Calculations on ordered Cs0.5Rb0.5CdP (P4mm) (-1.6% (001) biaxial strain) with hybrid DFT (HSE06) (remark: without LO-TO splitting) yield a maximum zone-center phonon frequency (no LO-TO splitting) of 256 cm^-1.

Calculations on ZnSe (P6222) with vdW-DF3-opt1 yield a frequency of the highest optical mode at Γ in the computed cell of 235.0 cm^-1.